[one-shot HSE06 on r2SCAN+rVV10 orbitals and geometries] a free-standing (010) film of 8 cation layers cut from polar orthorhombic (Pmn21) HfO2, indexed on a 3.4 × 5.1 × 3.8 Å cell, bare (remark: not checked against measurements; it may have no barrier to the lower form; only metastable; the k-mesh can miss a band edge): electron affinity (from the bulk band edge, mean of both faces) = 3.09 eV
[one-shot HSE06 on r2SCAN+rVV10 orbitals and geometries] free-standing slab model of the anatase (I41/amd) TiO2 (112) surface containing 6 cation layers, with 3 H2O taken up on each face per 29 Å² cell (remark: not checked against measurements; some molecules are loosely bound and turn easily; sensitive to the arrangement of H; one-shot gaps come out too wide in this compound; the k-mesh can miss a band edge): electron affinity (mean of both faces) = 3.55 eV, calculated band gap (counting any surface states) = 4.2 eV
[r2SCAN+rVV10] free-standing α-Al2O3 in the corundum structure (R-3c, (01-12) slab, thickness = 8 cation layers), indexed on a 4.8 × 4.8 × 13.0 Å cell, with 2 HF taken up on each face per 24 Å² cell (remark: not checked against measurements; sensitive to the arrangement of H; the k-mesh can miss a band edge): electron affinity (from the bulk band edge, mean of both faces) = 2.66 eV
[one-shot HSE06 on r2SCAN+rVV10 orbitals and geometries] free-standing (101) slab of monoclinic (P21/c) ZrO2 with 8 cation layers, bare (remark: not checked against measurements; the k-mesh can miss a band edge): electron affinity (from the bulk band edge, mean of both faces) = 1.62 eV
[one-shot HSE06 on r2SCAN+rVV10 orbitals and geometries] a free-standing (111) film of 5 cation layers cut from polar orthorhombic (Pca21) Hf0.5Zr0.5O2, polar axis c, Hf and Zr in alternate planes, at -3% biaxial strain, with 1 × (OH⁻ added on the positive face and H⁺ added on the negative face) per 43 Å² cell (remark: not checked against measurements; sensitive to the arrangement of H; the k-mesh can miss a band edge): electron affinity (from the bulk band edge, polarization's positive face) = 1.66 eV, electron affinity (from the bulk band edge, polarization's negative face) = 1.59 eV
[r2SCAN+rVV10] 16-cation-layer free-standing (110) slab of NaCl-type GaN (Fm-3m), bare (remark: not checked against measurements; the k-mesh can miss a band edge): electron affinity (from the bulk band edge, mean of both faces) = 4.56 eV